{"formula": "Cl–H bond scission in adsorbed HCl on Rh(211) with a Cl precoverage of 5.6 × 10^14 cm⁻²", "case": "lateral cell area: 1.07 nm²", "xc": "RPBE//rev-vdW-DF2", "remark": "not checked against measurements", "surface reaction energy ΔE, each adsorbate in its own cell [eV]": -0.33}
{"formula": "Si2Cl6 adsorbed on Co/Si-terminated CoSi(100) precovered with 2.6 Me-amd per nm²", "case": "1.56 nm² cell, Me-amd: N,N'-dimethylacetamidinate", "xc": "rev-vdW-DF2", "remark": "this method missed its lab check on clean surfaces; an adsorbed state may be short-lived; the clean surface's cell may differ in width", "shift in adsorption energy vs. the clean surface (positive if weaker) [eV]": 0.40}
{"formula": "beta-Ga2O3", "sg": "C2/m", "case": "Zn on Ga's site next to a vacancy of O, charge 0, spin 1/2, on the O site with 3 Ga at a mean 1.91 Å and the Ga site with 6 O at a mean 2.00 Å, about C1 symmetry, nucleus: Zn with 5 O at 1.96 to 2.16 Å, part of the defect, 3.38 Å from the atom with the most spin", "xc": "r2SCAN on HSE06 geometries", "remark": "this charge is never the stable one; the isotropic part lacks core polarization", "isotropic hyperfine coupling constant of ⁶⁷Zn [MHz]": 9.16, "⁶⁷Zn anisotropic hyperfine constant b (A∥ = a + 2b) [MHz]": 2.18}
{"formula": "amorphous InGaZnO_x (In/Ga/Zn molar ratio 1/3/2)", "case": "Ga atom (bonded to 4 O; 3.67 Å from the defect) at an O vacancy holding one H (charge +1; as H on metal; the missing O was bonded to 1 Ga and 3 Zn; nearest metals Zn at 1.9 Å, Zn at 1.9 Å, Ga at 2.4 Å, Zn at 3.0 Å and Ga at 3.4 Å)", "xc": "LAK on r2SCAN geometries", "remark": "such values missed their lab check; a learned potential made the glass", "C_Q(⁷¹Ga) [MHz]": -20.7}
{"formula": "amorphous In-Ga-O with In:Ga = 1:2", "case": "O atom (bonded to 1 In and 2 Ga; 3.00 Å from the defect) at an O vacancy holding one H (charge +1; as H on metal; the missing O was bonded to 1 In and 2 Ga; nearest metals Ga at 1.9 Å, In at 2.2 Å, Ga at 2.3 Å, Ga at 3.1 Å and Ga at 3.7 Å)", "xc": "r2SCAN meta-GGA", "remark": "such values missed their lab check; a learned potential made the glass", "¹⁷O quadrupole coupling constant (C_Q) [MHz]": 5.93, "electric field gradient asymmetry parameter": 0.62}
{"formula": "polar orthorhombic (Pca21) ZrO2 with N on 1.56% of the anion sites and Cl on 1.56% of the anion sites", "case": "stress-free, Zr32O62NCl cell, lowest unconstrained path found for polarization reversal in 32 formula units", "xc": "HSE06 on r2SCAN+rVV10 geometries", "remark": "not checked against measurements", "polarization switching barrier [meV per formula unit]": 40.7}
{"formula": "SiCl2N(C(CH3)(NCH(CH3)2))(CH(CH3)2) adsorbed on Ni/Si-terminated NiSi(010) (axes b < a < c)", "xc": "rev-vdW-DF2", "smallest bond length between C of the adsorbate and Si of the surface [angstrom]": 1.99, "smallest bond length between N of the adsorbate and Si of the surface [angstrom]": 1.77, "smallest bond length between N of the adsorbate and Ni of the surface [angstrom]": 2.25, "smallest bond length between Si of the adsorbate and Ni of the surface [angstrom]": 2.22, "C–C bond length in the adsorbate [angstrom]": 1.53, "maximum C–N bond distance in the adsorbate [angstrom]": 1.57}
{"formula": "Si_Hf in a-Hf₄₁Si₁₁N₄₈", "case": "averaged over the different sites", "xc": "RPBE on r2SCAN geometries", "remark": "not checked against measurements; a learned potential made the glass", "site-substitution energy against elemental bulk Si and Hf [eV]": 2.46}
{"formula": "reaction Ru(Me-amd)2(CO)2* → Ru(Me-amd)2(CO)* + CO* on Ru(0001) precovered with 15.7 Zn per nm²", "case": "1.59 nm² cell, Me-amd: N,N'-dimethylacetamidinate", "xc": "rev-vdW-DF2", "remark": "this method missed its lab check on clean surfaces' barriers", "activation energy from the adsorbed reactant [eV]": 1.18, "saddle-point energy with respect to the gaseous reactant [eV]": 0.60}
{"formula": "substitutional Zn on an Al site near the amorphous Al₂O₃/amorphous InGaZn₄O₇ interface", "case": "a-Al₂O₃ side, 0.9 Å from interface 2, site with 5 O nearest neighbors", "xc": "TASK", "remark": "one site in one model; shallow levels aren't counted", "q(EF = E_VBM), a-InGaZn₄O₇ [e]": 0.00, "q(EF = E_CBM), a-InGaZn₄O₇ [e]": -1}
{"formula": "MoS₂ monolayer with 5.7 added O atoms/nm²", "case": "recoil ejection of SO2 from the surface, 3.316 eV recoil of SO₂ as a whole along the outward surface normal, 2 S-O and 1 S-Mo bonds to the surface, S 1.18 Å below the highest atom, 1.40 nm² cell, 0 K, single trajectory, departing fragment = kicked atoms plus any ligands still attached, minus any atoms that broke away", "xc": "r2SCAN molecular dynamics", "remark": "may be off, as the trajectory didn't conserve energy well", "peak retarding force on the leaving fragment [eV/Å]": 4.78, "Δz of the departing fragment at the maximum restoring force [angstrom]": 0.52}
{"formula": "reaction Ti(N(CH3)2)3(Cp)* + H* → Ti(N(CH3)2)3* + CpH* on Si-terminated TiSi(210) (axes b < c < a)", "xc": "harmonic transition-state theory on RPBE//rev-vdW-DF2", "remark": "the path may rise further; a lower path, on which other bonds change too, may exist; an H atom lies under the surface at this top, so a lower path may exist; only an estimate, as no saddle converged", "log10 of the site-normalized forward rate constant in s⁻¹ at unit coverages, 200 °C": 5.7, "log10 of the site-normalized forward rate constant in s⁻¹ at unit coverages, 300 °C": 7.3, "log10 of the site-normalized forward rate constant in s⁻¹ at unit coverages, 400 °C": 8.3, "log10 of the site-normalized backward rate constant in s⁻¹ at unit coverages, 300 °C": 8.7}
{"formula": "amorphous InGaZnO_x (In/Ga/Zn molar ratio 2/3/1)", "case": "O atom (bonded to 3 Ga; 3.36 Å from the defect) at an O vacancy holding one H (charge -1; as H on metal; the missing O was bonded to 2 In and 2 Ga; nearest metals In at 1.6 Å, In at 2.1 Å, Ga at 2.2 Å, Ga at 2.3 Å and Zn at 3.4 Å)", "xc": "LAK on r2SCAN geometries", "remark": "such values missed their lab check; a learned potential made the glass; metals trap two of the electrons, and in HSE06 such forms are almost never as stable as charge +1", "¹⁷O quadrupole coupling constant (C_Q) [MHz]": 3.45}
{"formula": "the reaction MoO2(acac)2* → MoO2(acac)* + acac* on Mo(321) precovered with 7.8 O per nm²", "case": "1.67 nm² cell, acac: acetylacetonate", "xc": "harmonic transition-state theory on rev-vdW-DF2", "remark": "this method missed its lab check on clean surfaces' barriers; DFT didn't follow the whole path; may be too fast, as any rise to the separated fragments isn't counted", "log₁₀ of the forward rate constant kf (s⁻¹) at 200 °C": 3.6, "log₁₀ of the forward rate constant kf (s⁻¹) at 300 °C": 5.2, "log₁₀ of the forward rate constant kf (s⁻¹) at 400 °C": 6.4, "decadic logarithm of the reactive sticking coefficient at 300 °C in the absence of blocking by the layer": 0.0}
{"formula": "Sb-segregated Mo(110)/TiN(001) coincidence interface", "case": "interfacial solute density of one atom per 0.84 nm², 12:10 surface cells in coincidence at 26.2°, TiN side strained by -1.9% and -4.1%", "xc": "r2SCAN meta-GGA", "remark": "not checked against measurements; an idealized interface, with no sites tried inside the TiN", "E_seg at the most favorable segregation site, relative to a substitutional site in bulk Mo (negative if bound) [eV]": -0.80}
{"formula": "wurtzite OZn", "sg": "P6₃mc", "case": "Al-Cu pair (Al(Zn)–Cu(Zn)), C1-symmetric defect with net charge 0", "xc": "RPBE at r2SCAN's lattice", "remark": "the structure may be metastable in r2SCAN", "mean Al–O distance (defect Al to 4 O neighbours) [angstrom]": 1.788}